First-principles data

Formula & Symmetry & Functional & Average atomic basin volume of niobium from Bader analysis [Å³] & Average atomic basin volume of palladium from Bader analysis [Å³] & Average atomic basin volume of gold from Bader analysis [Å³] \\
\hline
NbPd₆Au₂ & P4₂/mnm, #136 & r2SCAN meta-GGA & 12.4 & 15.6 & 17.4 \\